DFT results

Formula & Symmetry & Theory & Formation energy from the elements [eV per atom] \\
\hline
ZrPdSn & P6$_3$mc & PBEsol & -0.80 \\
PbBi$_2$S$_4$ & R-3m & r2SCAN+rVV10+SOC & -0.43 \\
ordered PbSe$_{0.8}$Te$_{0.2}$ & Immm & rev-vdW-DF2 & -0.58 \\
V$_2$PtS$_4$Se$_2$ & C2/m & HSE06+D3(BJ) & -0.84 \\
MoCoP & P-62m & r2SCAN & -0.56 \\
Hf2ZrTa3Mn6 & Cmmm & r2SCAN+rVV10 & -0.08 \\
IrGe$_2$ & Fm-3m & r2SCAN & -0.21 \\
YOsH$_6$ & R-3m & SCAN+rVV10 & -0.25 \\